According to r2SCAN, monoclinic Li₆Cd₃In in P2₁/m has a density of 4.54 g/cm³, an energy above competing phases of 18 meV/atom, a cohesive energy of 1.76 eV/atom and a states at Fermi level of 0.29 per eV per atom.
According to r2SCAN, trigonal Pb₃SiO₈ in P3₂21 has a density of 8.59 g/cm³, an energy above competing phases of 217 meV/atom and a cohesive energy of 4.25 eV/atom.
At the r2SCAN level, orthorhombic YZr₄N₆ in Cmcm shows a density of 6.36 g/cm³, an energy above competing phases of -22 meV/atom, a cohesive energy of 6.97 eV/atom and a states at Fermi level of 0.11 per eV per atom.
According to r2SCAN, tetragonal Ag₂CdO₄ in I4₁/amd has a density of 6.47 g/cm³, an energy above competing phases of 117 meV/atom and a cohesive energy of 2.95 eV/atom.
At the r2SCAN level, triclinic TaSb₃O₈ in P1̄ shows a density of 7.01 g/cm³, an energy above competing phases of 1 meV/atom and a cohesive energy of 5.15 eV/atom.
At the r2SCAN level, trigonal TiV₂C₃ in P3̄m1 shows a density of 5.54 g/cm³, an energy above competing phases of 42 meV/atom, a cohesive energy of 6.83 eV/atom and a states at Fermi level of 0.42 per eV per atom.
According to r2SCAN+rVV10, orthorhombic Mg₂GeSiN₄ in Pmn2₁ has a density of 3.85 g/cm³, an energy above competing phases of 54 meV/atom and a cohesive energy of 5.01 eV/atom.
According to r2SCAN, cubic Ca₃Ga₃Sn₂O₁₂ in Ia3̄d has a density of 5.05 g/cm³, an energy above competing phases of 16 meV/atom, a cohesive energy of 5.13 eV/atom and a states at Fermi level of 0.55 per eV per atom.
At the revTPSS level, purple plague (AuAl₂) shows a density of 7.70 g/cm³ and a states at Fermi level of 0.30 per eV per atom. When it is measured, the density is 7.5 g/cm³ (C1).
At the r2SCAN+rVV10 level, rhombohedral Sb₂TeBr in R3̄m shows a density of 5.54 g/cm³, an energy above competing phases of 29 meV/atom and a cohesive energy of 2.66 eV/atom.
According to r2SCAN, orthorhombic RbMoSbO₆ in Ima2 has a density of 4.81 g/cm³, an energy above competing phases of -22 meV/atom and a cohesive energy of 4.83 eV/atom.
According to r2SCAN, tetragonal Mn₃Ni in P4̄m2 has a density of 7.12 g/cm³, an energy above competing phases of 30 meV/atom, a cohesive energy of 3.70 eV/atom and a states at Fermi level of 0.69 per eV per atom.
At the r2SCAN+rVV10 level, BaZnO2 in P3121 shows a density of 5.86 g/cm³, an energy above competing phases of 7 meV/atom and a cohesive energy of 4.69 eV/atom.
At the r2SCAN+rVV10 level, trigonal InSnSb in P3m1 shows a density of 6.83 g/cm³, an energy above competing phases of 110 meV/atom, a cohesive energy of 2.99 eV/atom and a states at Fermi level of 0.36 per eV per atom.
At the r2SCAN+U level, Cs4BaV6O18 in R3c shows a density of 3.73 g/cm³ and an energy above competing phases of -1 meV/atom.
At the r2SCAN level, monoclinic AgAu₄In in C2/m shows a density of 15.48 g/cm³, an energy above competing phases of 16 meV/atom, a cohesive energy of 3.28 eV/atom and a states at Fermi level of 0.29 per eV per atom.